When InCdCsBr6 [P312, trigonal] is calculated with r2SCAN+rVV10 shifted to the HSE06 gap, the RI at 589 nm (polarization ⊥ c) is 1.84 and the index of refraction for c-polarized light (589 nm) is 1.83.

When C30H24N4 [P-1, triclinic] is calculated with r2SCAN+rVV10 shifted to the HSE06 gap, the index of refraction at 589 nm along a principal axis tilted 27° from b is 1.89, the refractive index for 589 nm light polarised at an angle of 19° to the a-axis is 2.06 and the refractive index at 589 nm at 29° to the c axis is 2.15.

We ran r2SCAN+rVV10 shifted to the HSE06 gap on protactinium pentachloride (PaCl5) [C2/c, monoclinic] and found that its refractive index at 589 nm at 10° to the c axis is 1.96, its nb(589 nm) is 1.98 and its refractive index (589 nm, nearly ⊥ bc plane) is 1.99.

When C18H14N4OS [P21] is calculated with r2SCAN+rVV10 shifted to the HSE06 gap, the refractive index at 589 nm at 4° to the c axis is 1.81, the nb(589 nm) is 1.99 and the refractive index (589 nm, nearly ⊥ bc plane) is 2.11.

We ran r2SCAN+rVV10 shifted to the HSE06 gap on C8H11N4NaO8 [P-1, triclinic] and found that its refractive index for 589 nm light polarised at an angle of 4° to the a-axis is 1.49, its index of refraction at 589 nm along a principal axis tilted 23° from b is 1.80 and its refractive index at 589 nm at 39° to the c axis is 1.83.

When Nb2CaF12 [C2, monoclinic] is calculated with r2SCAN+rVV10 shifted to the HSE06 gap, the refractive index at 589 nm nearly normal to the ab plane is 1.56, the refractive index for 589 nm light polarised at an angle of 5° to the a-axis is 1.58 and the nb(589 nm) is 1.58.

When NH7ZnP2O8 [P21/c, monoclinic] is calculated with r2SCAN+rVV10 shifted to the HSE06 gap, the refractive index at 589 nm at 3° to the c axis is 1.54, the nb(589 nm) is 1.55 and the refractive index (589 nm, nearly ⊥ bc plane) is 1.57.

When SrTmNpO6 [P-31c] is calculated with r2SCAN shifted to the HSE06 gap, the RI at 589 nm (polarization ⊥ c) is 2.10 and the index of refraction for c-polarized light (589 nm) is 1.94.

We ran r2SCAN shifted to the HSE06 gap on MgLiNaF4 [Imma, orthorhombic] and found that its refractive index at 589 nm for light polarized along a is 1.33, its nb(589 nm) is 1.34 and its index of refraction for c-polarized light (589 nm) is 1.34.

We ran r2SCAN+U shifted to the HSE06 gap on Li2Cr3NbO8 [P63mc] and found that its RI at 589 nm (polarization ⊥ c) is 2.20 and its index of refraction for c-polarized light (589 nm) is 2.18.

We ran r2SCAN shifted to the HSE06 gap on ReLi4O5 [P-1, triclinic] and found that its index of refraction at 589 nm along a principal axis tilted 51° from b is 1.94, its index of refraction at 589 nm along a principal axis tilted 39° from b is 2.21 and its refractive index for 589 nm light polarised at an angle of 17° to the a-axis is 2.60.

We ran r2SCAN shifted to the HSE06 gap on NpCeK2N4 [P2/m, monoclinic] and found that its refractive index at 589 nm nearly normal to the ab plane is 2.25, its nb(589 nm) is 2.88 and its refractive index for 589 nm light polarised at an angle of 5° to the a-axis is 3.03.